Calculations on a C atom (bonded to N and 3 C; one of 2 alike) of intact adsorbed SiH2(NHtBu)2 on dried amorphous SiO2, with strained, exposed Si and 1.4 free OH per nm² (coverage 0.69 per nm²) with HSE06 ΔSCF on r²SCAN+rVV10 geometries (remark: not checked against measurements; one small patch, and a learned potential made the glass; the surface is metastable, as it has a lower form) yield a core-level C 1s binding-energy shift (relative to C bonded to N and 3 C in gaseous SiH2(NHtBu)2) of 1.04 eV.
Calculations on Al(C2H5)2 adsorbed on Al-terminated NiAl(100) with rev-vdW-DF2 yield a net Bader charge of the adsorbate of -0.48 e, a change in work function due to adsorption of one adsorbate per 1.0 nm² of -0.18 eV and a highest harmonic wavenumber of the adsorbate of 2983 cm^-1.